Computed values

Formula	Space group	System	Functional	PBEsol rms displacement of Pt along one axis at 298 K [Å]
MgPtAl₂	Cmcm	element: Pt	PBEsol, harmonic	0.072